First-principles data

amorphous InGaZnO4 of low density (4.75 g/cm³), O atom (of a hydroxyl; neighbours Zn at 2.21 Å (which has 4 O), In at 2.26 Å (6 O), In at 2.43 Å (6 O); H at 0.973 Å; 0.97 Å from the defect) at interstitial H (charge +1; as a hydroxyl; nearest metals Zn at 2.6 Å, In at 2.6 Å, In at 2.7 Å, Ga at 3.3 Å and Ga at 3.6 Å) / r²SCAN with a full core hole (remark: such values missed their lab check; a learned potential made the glass; includes a lasting rearrangement of the glass) / change in oxygen K-edge X-ray absorption onset energy from that of the same atom without the defect 2.60 eV / centre-of-gravity shift of the O K-edge absorption spectrum with respect to the same atom in the defect-free cell 0.61 eV
Ru(10-15) slab with adsorbed cyclo[C(CH(CH3)2)CHCHC(CH3)(O)CHCH] / rev-vdW-DF2 (remark: this method missed its lab check) / energy of formation from CH4(g), H2O(g) and H2(g) 6.30 eV
OSG network (SiCOH) of composition Si30C10O55H30 with a third as many CH3 groups as silicon atoms, one Kr atom, min.-energy site, 1 cell, d(center–nearest atom) = 2.65 Å in pristine glass, min. contact d(Kr···H) = 2.87 Å / r²SCAN+rVV10 (remark: not checked against measurements; the glass is a bond-switching model) / energy of solution from the gas phase (negative if energetically favourable) -0.26 eV / zero-point energy correction to the solution energy 0.01 eV
aqueous cleavage of the Si-C bond of Si(OH)3-CH2OH (a cluster model of a low-k film, as made or after a plasma) by water, 3 additional explicit water molecules, pure water, associative mechanism / ωB97M-V/SMD//B3LYP-D4 (remark: this method missed its lab check) / gas-phase electronic contribution to ΔG‡ at 25 °C 98.1 kJ/mol / solvation part of ΔG_act (continuum model, T = 25 °C) 14.0 kJ/mol / ΔZPVE term in ΔG‡ (25 °C) 8.9 kJ/mol / thermal enthalpy part of the Gibbs energy barrier at 25 °C -4.4 kJ/mol / ΔG‡ − ΔH‡ at 25 °C (entropic term, −TΔS‡) 52.5 kJ/mol
Nb(SiH3)Cl3 + Cl⁺ + 2e⁻ channel in the electron ionization of gas-phase Nb(SiH3)Cl4 / B2GP-PLYP-D3(BJ)//ωB97X-D3(BJ) (remark: not checked against measurements) / thermodynamic threshold (T = 0 K) 16.33 eV
amorphous HfO2 with 6.7×10¹⁴ OH/cm², reaction [C6H13S]* + Hf(NMe2)4 → NMe2* + [C6H13S]Hf(NMe2)3 (Hf(NMe2)4 = tetrakis(dimethylamido)hafnium) at a full inhibitor layer of hexanethiol (bound by HexSH + OH* → C6H13S* + H2O; 4.2 per nm²), less one molecule per cell,, 1.19 nm² of surface per supercell / r²SCAN+rVV10 (remark: not checked against measurements; in the adsorbed product the ligand only bridges to the surface; one patch of a glass that a learned potential made) / energy of the adsorbed products relative to the separated reactants 0.00 eV
wet-etch step in which aqueous HF2⁻ cleaves the SiC or SiCO model cluster Si(OH)3-CH2SiH3 at the Si-C bond, microsolvated by 2 extra waters, 1 mol/L etchant, associative route / PBE0-D3(BJ)/SMD//B3LYP-D4 (remark: this method missed its lab check) / Gibbs free energy barrier at 25 °C (largest rise from the reactants or any preceding minimum) 145.5 kJ/mol / log10 of the per-bond transition state theory rate in s⁻¹ at 25 °C in 1 M etchant -12.7
amorphous indium zinc oxide with an atomic In:Zn ratio of 2:1, O atom (bonded to 2 In and 2 Zn at 2.07 to 2.11 Å), quenched sample no. 2, free of defects / HSE06 on r²SCAN geometries (remark: such values missed their lab check; a learned potential made the glass; the sign means little, as η is near 1) / electric quadrupole coupling constant C_Q of the O-17 nucleus -3.31 MHz
amorphous SiO2 with 4.1×10¹⁴ OH/cm², reaction [C5H9O2]* + HfCp(NMe2)3 → NMe2* + [C5H9O2]Hf(C5H5)(NMe2)2 (HfCp(NMe2)3 = (cyclopentadienyl)tris(dimethylamido)hafnium) at a full inhibitor layer of pivalic acid (bound by tBuCOOH + OH* → C5H9O2* + H2O; 2.8 per nm²), 1.45 nm² of surface per supercell / rev-vdW-DF2//r²SCAN+rVV10 (remark: not checked against measurements; one patch of a glass that a learned potential made; the slab has a lower form) / energy of the adsorbed products relative to the separated reactants -1.00 eV / ΔE, separated reactants → separated products -0.90 eV
ZnO (P63mc) with Hf on 6.25% of the Zn sites (2.6×10²¹ cm⁻³), periodic array of neutral dopants, at the undoped r2SCAN lattice, no spin-orbit coupling / LAK on r²SCAN geometries (remark: the same calculation in HSE06 missed its lab check) / Burstein–Moss shift of the undoped host at the same electron concentration in the rigid-band approximation 2.721 eV / optical mass for the same number of electrons added to the frozen bands of the undoped host 0.697 m_e / unscreened plasma energy of the undoped host in the rigid-band approximation at the same electron concentration 3.24 eV
bixbyite yttrium oxide, Mg(Y), 24d site, 6 oxygen neighbours, average distance 2.28 Å, growth conditions that minimize the formation energy, with magnesium at -4.85 eV and yttrium at -8.04 eV relative to the pure elements / r²SCAN with HSE06 band edges (remark: not checked against measurements) / formation energy (charge +1, Fermi level at VBM) 1.51 eV / formation energy (charge -1, Fermi level at VBM) 3.67 eV / energy of defect formation with the Fermi level at the gap centre 0.84 eV
V_N near the Si3N4/GaN interface on the polar faces of GaN, N-face (000-1) GaN/a-Si3N4 interface 2, site 4.0 Å into the Si3N4, bonded to 3 Si / TASK (remark: one site in one model; a metastable level in HSE06; not converged with the cell's size; the same calculation in HSE06 missed its lab check) / +3/+2 trap level above the GaN valence band edge 1.87 eV
TiCl4 adsorbed on the clean p(2×2) Si0.5Ge0.5(100) surface with buckled dimers, coverage 0.82 per nm², reacted: split into TiCl3 (on Ge and Si) and Cl (on Si), 1 Ti-Cl bond opened / RPBE-D3//r²SCAN+rVV10 (remark: the same calculation in r2SCAN+rVV10 missed its lab check; one random arrangement of the alloy; other products may be lower) / ΔE_ads, reactive, from the gas phase (exothermic < 0) -1.65 eV
short-circuited Ir(111)/Hf0.5Zr0.5O2(001)/Ir(111) capacitor with a polar Pca2_1 film, single-domain ordered-alloy slab with 8 cation planes, face-centered cubic iridium strained to match it, abrupt contacts, P = 0 for cubic fluorite, planes indexed in the direction of P / r²SCAN+rVV10 (remark: not checked against measurements; the electrode is strained by up to 6.7%) / DOS(E_F) of cation plane 7 0.0045 per eV per cation / DOS(E_F) of cation plane 8 0.064 per eV per cation
Ge-doped tetragonal ZrO2 (P42/nmc) with 6.25% of the cation sites substituted, +2% biaxial strain relative to the polar phase's (111) plane, lowest-energy orientation for this phase, one Zr30Ge2O64 SQS cell / r²SCAN+rVV10 (remark: not checked against measurements; the tetragonal cell is distorted, and is tetragonal only on average) / shortest pseudocubic lattice parameter 5.090 Å / median of the three pseudocubic lattice parameters 5.120 Å / maximum pseudocubic lattice parameter 5.253 Å
Si4O5N2 in non-crystalline form, one Ar atom, min.-energy site, 1 cell, d(center–nearest atom) = 2.66 Å in pristine glass, min. contact d(Ar···O) = 2.81 Å / rev-vdW-DF2 on r²SCAN+rVV10 geometries (remark: not checked against measurements; a learned potential made the glass) / energy of solution from the gas phase (negative if energetically favourable) 0.08 eV
the first transition state in the aqueous oxidation of the Si-Si bond of Si(SiH3)(OH)F-SiH3 (a cluster model of silicon) by HO2⁻, 3 further explicit waters, etchant at 1 mol/L, multistep oxidation; at this point: Si-O forms and 2 H transfers / B3LYP-D4/C-PCM / distance between the central Si and the leaving Si 2.347 Å / imaginary frequency (absolute value) 720 cm⁻¹ / forming Si–O bond distance 2.625 Å / entering group–reaction centre–leaving group angle 71 deg
gaseous AuCl3⁺, doublet, rearranged, cation of: gold trichloride / ωB97X-D3(BJ) / Hirshfeld atomic charge of Au 0.43 e / lowest net atomic charge on Cl from Hirshfeld population analysis 0.16 e / most positive Hirshfeld charge on a single Cl atom 0.21 e / Hirshfeld ρ_s(Au) 0.24 / lowest Hirshfeld atomic spin density among the Cl atoms 0.00 / maximum Hirshfeld spin population on a single Cl atom 0.74
amorphous InGaZnO_x (In/Ga/Zn molar ratio 3/1/2), O atom (bonded to 1 Ga and 2 Zn; 3.82 Å from the defect) at interstitial H (charge +1; as a hydroxyl; nearest metals Zn at 2.2 Å, Ga at 2.5 Å, Ga at 2.8 Å, Zn at 2.8 Å and In at 3.0 Å) / HSE06 on r²SCAN geometries (remark: such values missed their lab check; a learned potential made the glass) / electric quadrupole coupling constant C_Q of the O-17 nucleus 2.13 MHz
wurtzite cadmium selenide, Mo(Cd), chemical potentials referenced to the elemental phases / r²SCAN+rVV10 with HSE06 band edges (remark: not checked against measurements) / energy of defect formation with the Fermi level at the gap centre 2.21 eV / energetically most favorable charge state, Fermi level halfway between VBM and CBM 2 e
wurtzite Zn0.67Mg0.33O with S on 2.08% of the anion sites, stress-free, one quasi-random Zn32Mg16O47S cell / GGA-PBEsol (remark: not checked against measurements) / longitudinal acoustic velocity along c (open circuit) 6.66 km s⁻¹
tantalum carbide (#225), migration of the O interstitial / PBEsol + harmonic transition-state theory on rescaled r²SCAN geometries and vibrations (remark: not checked against measurements; most of the impurity would be trapped at vacancies, so a measured diffusivity would be lower) / base-10 logarithm of the diffusivity D (m²/s) at 100 °C -18.2 / base-10 logarithm of the diffusivity D (m²/s) at 400 °C -13.1 / base-10 logarithm of the diffusivity D (m²/s) at 800 °C -10.7 / diffusion E_a (local Arrhenius slope, 400 °C) 0.86 eV / common logarithm of the diffusion frequency factor D₀ in m²/s at 400 °C -6.7
reaction Ni(CH2CHCH2)(Cp)* → Ni(cyclo[CCHCHCHCH])(CH2CHCH2)* + H* on Ni(111) / RPBE//rev-vdW-DF2 (remark: the reactant is unbound in this method, so this means little) / forward barrier E_a,fwd, referenced to the adsorbed reactant 0.42 eV
Si–H bond cleavage by H2O in the Si(GeH3)(SiH3)2–H cluster model of SiGe in aqueous solution, 3 additional explicit water molecules, pure water, associative mechanism / r²SCAN-D4/SMD//B3LYP-D4 (remark: this method missed its lab check; the change with temperature is unreliable) / log10 of the reaction rate per bond in 1/s from the Eyring equation for pure water at 80 °C -6.0 / log10 of the reaction rate per bond in 1/s from the Eyring equation for pure water at 160 °C -4.1